First-principles data

| compound | case | theory | remark | electric quadrupole coupling constant C_Q of the O-17 nucleus [MHz] |
|---|---|---|---|---|
| low-density amorphous InGaZnO4 (4.75 g/cm³) | O atom (bonded to 3 In and 1 Ga; 3.19 Å from the defect) at interstitial H (charge -1; as H on metal; nearest metals Ga at 1.7 Å, In at 2.0 Å, In at 2.4 Å, In at 3.2 Å and Ga at 3.4 Å) | LAK on r²SCAN geometries | such values missed their lab check; a learned potential made the glass; usually not the lowest form at this charge | -2.63 |